DFT results

| crystal | space group | case | method | remark | magnetic moment per atom [Bohr magnetons per atom] | measured |
|---|---|---|---|---|---|---|
| cubic perovskite LaFeO3 | - | - | LDA (VWN) | - | 0.58 | LaFeO3 (orthorhombic perovskite, Pnma): saturation moment per atom = 0.0088 μB (single crystal, in a saturating field, weak ferromagnetic moment of canted antiferromagnet) |
| rhombohedral NiPtF6 | R-3 | - | BLYP | - | 0.25 | saturation moment per atom = 0.136 μB (LiSbF6 type, 4.2 K, magnetization vs 1/H) |
| tetragonal Ru2FePd5 | I4/mmm | - | DFT-PBEsol | not the ground state | 0.46 | - |
| Co2MnSb | Fm-3m | on the lattice of Co2MnGa | DFT-PBEsol | - | 1.29 | - |
| XA-type Mn2FeAl | - | using the Mn2FeGa cell parameters | rev-vdW-DF2+SOC | doubtful | 0.25 | - |
| L12 VNi3 | Pm-3m | - | SCAN+rVV10 | - | 0.27 | - |
| Mn2Au3Cu | P4/mmm | - | DFT (LDA) | - | 0.00 | - |
| orthorhombic Co5Ga | Cmmm | - | DFT-PBEsol | - | 1.13 | - |
| cubic FeSc3N | Pm-3m | - | r2SCAN+SOC | doubtful | 0.15 | - |
| tetragonal Cr5FeIr2N2 | I4/mmm | - | DFT-r2SCAN | doubtful: two programs disagree under PBEsol | 0.97 | - |
| orthorhombic MnAlF5 | Immm | - | PBEsol+U+SOC | - | 0.71 | - |
| GdRh2In | I4/mmm | - | HISS | - | 1.77 | - |
| V4S5Te3 | P3m1 | - | BEEF-vdW | - | 0.33 | - |
| monoclinic V2Se5 | P21/m | - | vdW-DF-cx | - | 0.18 | - |
| cubic BaSrFeTaO6 | F-43m | - | PBEsol+U+SOC | not the ground state | 0.50 | - |
| rhombohedral AgErS2 | R-3m | using the KErS2 cell parameters | DFT-HSE06 | - | 0.75 | - |